Computed values

Task: estimate the PBE+D3(BJ) result for neutral B_i in copper hydride Cu2H (C2/m, #12) (36-site supercell, μ_H at the H-rich limit) (remark: doubtful: it includes the strain energy of another functional's geometry).
Answer: formation enthalpy 2.03 eV

Q: What does PBE give for neutral P_S (site 2 of 3) in TiP2S6 (Fdd2, #43) (36-atom simulation cell, with respect to the elemental phases) (remark: doubtful: it includes the strain energy of another functional's geometry)?
A: The formation enthalpy is 1.99 eV.

Q: What does SevenNet-l3i5 (machine-learned potential) give for neutral V_Mg in potassium magnesium phosphide KMgP (P4/nmm, #129) (24-atom simulation cell, with respect to the elemental phases)?
A: The formation enthalpy is 2.74 eV.

Q: What does RPBE give for a neutral Pt vacancy in Ti2VPt (Fm-3m) (32-atom cell, from the pure elements) (remark: doubtful: it includes the strain energy of another functional's geometry)?
A: The formation enthalpy is 3.82 eV.